Crystal  System  Method  Remark  E_mix (reference: MoS₂ and MoSe₂ sheets of the same type) [meV atom⁻¹]
Mo3SeS5  sheet  Stillinger-Weber (force field)  doubtful: the cell and its end members may not have kept one structure  5.736
Mo3Se5S  sheet  GFN1-xTB (tight binding)  doubtful: the cell and its end members may not have kept one structure  -4.321
Mo₂SeS₃  free-standing 2D crystal  HSE06  doubtful: it includes the strain energy of another functional's geometry  2.341
Mo₂Se₃S  free-standing 2D crystal  rSCAN  doubtful: it includes the strain energy of another functional's geometry  2.237